| crystal | system | method | remark | shortest P-Mo distance from the solute [Å] | shortest P-Ti distance from the solute [Å] | shortest P-Si distance from the solute [Å] | shortest P-N distance from the solute [Å] | Bader charge of solute P [e] | Voronoi cell volume of the P solute [Å3] |
|---|---|---|---|---|---|---|---|---|---|
| P substituting for Si at the coincidence interface of tetragonal MoSi2(110) with TiN(001) | most stable site, one solute atom per 1.06 nm², matched at 6:12 surface cells, rotated by 1.7°, TiN strained by 2.7% and -3.8% | r²SCAN | an idealized interface, with no sites tried inside the TiN | 2.48 | 2.52 | 2.56 | 3.27 | -0.93 | 13.6 |